Relaxed structures from a DFT study of the aqueous cleavage of the Ga-N bond of Ga(NH2)2(NH3)-NHGa(NH2)2(NH3) (a cluster model of GaN) by HF; 3 further explicit waters

They can include metastable forms and fragments. Learned potentials proposed many of the starting structures.

The reactants' complex (1 F, 2 Ga, 22 H, 7 N and 3 O atoms, singlet), relaxed in B3LYP-D4 in a continuum of water:
35
pbc="F F F"
N -1.341 -0.599 -2.321
Ga 0.439 -0.342 -1.698
N 0.727 1.657 -1.701
N 2.029 -0.991 -2.536
N 0.526 -0.779 0.207
Ga -0.908 -0.233 1.644
N 0.134 1.597 1.974
N -2.144 0.739 0.193
N -1.998 -2.027 1.058
F 2.407 1.916 0.391
O 3.958 0.214 -0.901
O -2.306 0.24 2.929
O 0.078 -1.184 3.048
H -1.484 -0.259 -3.274
H -1.619 -1.583 -2.324
H -0.133 2.193 -1.562
H 1.145 1.985 -2.576
H 2.084 -0.749 -3.528
H 2.103 -2.01 -2.49
H 3.312 -0.233 -1.52
H 0.622 -1.796 0.286
H 0.999 1.724 1.41
H 0.406 1.633 2.959
H -2.066 0.31 -0.752
H -3.118 0.669 0.495
H -1.942 -2.251 0.061
H -2.991 -1.945 1.29
H -1.642 -2.839 1.567
H -1.945 1.737 0.09
H -0.459 2.413 1.81
H 1.387 1.885 -0.917
H -2.017 -0.039 3.808
H 1.422 -0.413 0.54
H 3.399 0.855 -0.389
H 0.936 -1.496 2.729

The products' complex (1 F, 2 Ga, 22 H, 7 N and 3 O atoms, singlet), relaxed in B3LYP-D4 in a continuum of water:
35
pbc="F F F"
N 1.982 -0.941 1.406
Ga 2.121 -1.761 -0.32
N 0.159 -2.262 -0.68
N 3.152 -3.355 -0.44
N 2.521 -0.476 -1.686
Ga -1.45 1.156 0.876
N -2.063 2.706 -0.473
N 0.559 1.612 0.393
N -3.497 0.601 1.054
F -1.463 0.023 -0.785
O 0.233 0.555 -2.82
O -1.574 2.494 2.281
O -0.942 -0.336 1.988
H 1.854 -1.637 2.145
H 2.837 -0.438 1.657
H 0.057 -2.734 -1.582
H -0.465 -1.434 -0.688
H 3.165 -3.77 -1.374
H 2.855 -4.093 0.202
H 1.08 0.171 -2.427
H 3.127 -0.867 -2.411
H -1.386 3.473 -0.502
H -2.962 3.121 -0.217
H 1.141 0.845 0.764
H 0.87 2.484 0.826
H -4.121 1.392 1.23
H -3.616 -0.052 1.831
H -3.832 0.129 0.211
H 0.74 1.68 -0.611
H -2.153 2.349 -1.427
H -0.195 -2.906 0.032
H -1.33 2.077 3.119
H 3.027 0.328 -1.306
H -0.441 0.388 -2.125
H 0.008 -0.521 1.856

An intermediate (1 F, 2 Ga, 22 H, 7 N and 3 O atoms, singlet), relaxed in B3LYP-D4 in a continuum of water:
35
pbc="F F F"
N -2.908 1.269 0.525
Ga -1.634 -0.048 1.068
N -0.336 1.007 2.193
N -2.003 -1.604 2.109
N -0.628 -0.589 -0.517
Ga 1.358 0.046 -0.849
N 1.677 -1.774 -2.017
N 2.076 -0.864 0.755
N 0.609 0.893 -2.721
F 3.103 0.64 -1.558
O -1.233 2.995 -0.888
O 1.051 1.83 -0.031
O 0.564 -2.78 1.98
H -3.4 1.694 1.315
H -3.632 0.878 -0.081
H 0.316 1.467 1.515
H -0.789 1.729 2.758
H -2.354 -1.384 3.044
H -2.703 -2.21 1.676
H -1.895 2.424 -0.398
H -0.575 -1.611 -0.504
H 1.721 -2.599 -1.415
H 0.968 -1.964 -2.729
H 0.214 0.42 2.824
H 2.956 -1.332 0.521
H -0.094 1.609 -2.519
H 0.192 0.236 -3.384
H 1.386 1.354 -3.199
H 2.338 -0.17 1.459
H 2.576 -1.707 -2.5
H -0.358 2.631 -0.588
H 1.875 2.331 -0.087
H -1.193 -0.365 -1.34
H 1.107 -2.052 1.519
H -0.352 -2.4 2.066

An intermediate (1 F, 2 Ga, 22 H, 7 N and 3 O atoms, singlet), relaxed in B3LYP-D4 in a continuum of water:
35
pbc="F F F"
N -2.095 -2.14 2.479
Ga -0.597 -1.586 0.967
N -0.185 0.084 2.232
N -2.14 -0.393 0.09
N 0.632 -0.931 -0.532
Ga 1.167 1.03 -0.896
N 2.047 2.958 -1.612
N -0.541 1.928 -0.448
N 0.445 0.802 -2.975
F 2.885 0.34 -1.622
O 0.815 -2.495 2.007
O 2.005 1.323 0.87
O -1.207 -3.221 0.038
H -2.541 -1.348 2.947
H -1.664 -2.713 3.208
H -0.94 0.768 2.302
H 0.65 0.575 1.853
H -2.483 -0.819 -0.773
H -2.957 -0.209 0.675
H 0.913 -3.389 1.651
H 1.519 -1.427 -0.423
H 1.486 3.459 -2.305
H 2.968 2.793 -2.023
H 0.034 -0.223 3.182
H -0.816 2.587 -1.179
H -0.482 0.372 -3.008
H 1.078 0.198 -3.502
H 0.377 1.683 -3.49
H -0.445 2.497 0.397
H 2.177 3.592 -0.821
H -1.683 0.527 -0.153
H 2.801 0.778 0.923
H 0.247 -1.308 -1.402
H -2.841 -2.701 2.061
H -0.629 -3.391 -0.719

An intermediate (1 F, 2 Ga, 22 H, 7 N and 3 O atoms, singlet), relaxed in B3LYP-D4 in a continuum of water:
35
pbc="F F F"
N -0.609 2.31 -0.21
Ga 0.419 1.516 1.206
N 2.247 2.094 0.997
N -0.507 1.677 2.9
N 0.522 -0.45 0.938
Ga -0.143 -1.295 -0.817
N -0.837 -2.355 -2.561
N -2.145 -0.719 -0.394
N 1.813 -2.067 -1.229
F -0.522 -2.96 0.123
O -2.568 -0.003 2.487
O 0.195 0.237 -1.954
O 2.778 0.95 -1.481
H -1.603 2.406 0.007
H -0.278 3.244 -0.458
H 2.858 1.745 1.738
H 2.345 3.112 1.009
H 0.053 1.358 3.694
H -0.771 2.642 3.112
H -1.823 0.672 2.689
H 1.498 -0.725 1.075
H -0.774 -3.368 -2.432
H -0.287 -2.115 -3.389
H -2.29 -0.463 0.596
H -2.803 -1.473 -0.601
H 2.114 -2.727 -0.508
H 1.897 -2.549 -2.127
H 2.484 -1.291 -1.242
H -2.426 0.087 -0.957
H -1.812 -2.145 -2.79
H -3.394 0.469 2.662
H -0.154 1.029 -1.47
H 0.016 -0.921 1.691
H 1.846 0.691 -1.722
H 2.662 1.386 -0.583

An intermediate (1 F, 2 Ga, 22 H, 7 N and 3 O atoms, singlet), relaxed in B3LYP-D4 in a continuum of water:
35
pbc="F F F"
N -0.448 -0.6 -2.896
Ga 0.439 -1.542 -1.119
N 1.204 -2.426 0.682
N 2.128 -0.741 -1.537
N -0.902 -0.526 -0.06
Ga -0.602 1.482 0.367
N 1.47 1.298 0.504
N -0.702 1.05 2.454
N -2.747 1.778 0.464
F -0.462 3.37 0.853
O 1.64 -0.497 2.723
O -0.588 1.918 -1.536
O -0.104 -3.275 -1.673
H 0.12 -0.689 -3.741
H -0.521 0.403 -2.654
H 0.539 -3.106 1.059
H 2.066 -2.944 0.497
H 2.281 -0.557 -2.528
H 2.937 -1.267 -1.203
H 2.165 -0.718 3.505
H -1.791 -0.577 -0.563
H 1.922 2.213 0.528
H 1.737 0.773 1.357
H -0.667 1.917 2.994
H -1.549 0.554 2.739
H -2.95 2.672 0.918
H -3.257 1.055 0.978
H -3.151 1.82 -0.474
H 0.122 0.465 2.726
H -0.511 -3.248 -2.55
H 1.843 0.76 -0.303
H -0.608 2.878 -1.644
H -1.076 -1.021 0.817
H 1.408 -1.738 1.447
H -1.386 -0.932 -3.129

The products' complex (1 F, 2 Ga, 22 H, 7 N and 3 O atoms, singlet), relaxed in B3LYP-D4 in a continuum of water:
35
pbc="F F F"
N -0.584 2.194 -0.47
Ga -0.137 1.168 -2.038
N -0.398 -0.735 -2.076
N 1.893 0.944 -1.351
N -2.264 1.392 -2.827
Ga 0.482 -1.068 2.134
N -1.133 -1.081 0.765
N 0.497 1.038 2.016
N 0.537 -3.214 1.881
F 1.771 -1.046 0.641
O 0.524 2.096 -3.57
O -0.859 -1.156 3.551
O 1.952 -1.119 3.422
H -0.012 3.04 -0.412
H -1.553 2.517 -0.455
H -1.08 -1.055 -2.763
H 2.527 0.626 -2.088
H 1.917 0.241 -0.591
H 2.281 1.815 -0.984
H -0.197 2.39 -4.144
H -2.412 0.934 -3.729
H -0.863 -1.022 -0.245
H -1.751 -0.287 0.949
H 0.015 1.454 2.815
H 0.059 1.425 1.145
H -0.233 -3.686 2.362
H 1.406 -3.591 2.266
H 0.499 -3.496 0.898
H 1.461 1.379 2.046
H -1.707 -1.919 0.882
H 0.458 -1.266 -2.243
H -0.407 -1.169 4.405
H -2.541 2.37 -2.943
H -2.931 0.975 -2.173
H 2.781 -1.087 2.924

The reactants' complex (1 F, 2 Ga, 22 H, 7 N and 3 O atoms, singlet), relaxed in B3LYP-D4 in a continuum of water:
35
pbc="F F F"
N 0.363 -1.583 -1.206
Ga -1.313 -0.389 -0.774
N -0.839 0.774 -2.527
N -3 0.989 -0.51
N -0.152 0.964 0.329
Ga 1.416 0.357 1.381
N 2.723 1.031 -0.199
N 2.041 -1.446 1.227
N -0.024 -0.262 2.919
F 1.879 0.223 -2.73
O -2.497 -1.48 -1.903
O 2.202 1.666 2.51
O -1.741 -1.338 0.893
H 0.991 -1.082 -1.86
H 0.92 -1.776 -0.351
H -1.347 0.43 -3.344
H 0.179 0.678 -2.72
H -3.706 0.831 -1.232
H -2.751 1.981 -0.544
H -3.456 0.828 0.391
H -0.802 1.407 0.982
H 2.768 2.052 -0.216
H 3.681 0.704 -0.053
H -1.051 1.77 -2.442
H 1.933 -2.01 2.071
H -0.473 0.511 3.415
H 0.36 -0.89 3.628
H -0.759 -0.768 2.393
H 3.016 -1.531 0.935
H 2.428 0.721 -1.15
H -2.497 -2.39 -1.576
H 1.836 1.618 3.403
H 0.139 1.721 -0.292
H -2.56 -1.84 0.786
H 0.095 -2.472 -1.631
